Within PBEsol + transition-state theory with r2SCAN vibrations, IrSi (Pnma) (0.2 at.% excess Ir) (remark: the same calculation in r2SCAN missed its lab check on diffusion in compounds; the perfect crystal would probably distort at 0 K; a lower path may exist; the crystal distorts easily, so it may depend on the cell; may not be converged with the cell's size) is found to have a -d ln D/d(1/k<sub>BT</sub>) at 300 °C, D being the net-transport (not tracer) diffusivity of Si along a of 2.25 eV, a log₁₀ of the a-axis Si diffusivity for net mass transport (not the tracer diffusivity) in cm²/s at 100 °C of -35.9, a log₁₀ of the a-axis Si diffusivity for net mass transport (not the tracer diffusivity) in cm²/s at 300 °C of -25.2 and a log₁₀ of the a-axis Si diffusivity for net mass transport (not the tracer diffusivity) in cm²/s at 400 °C of -22.3.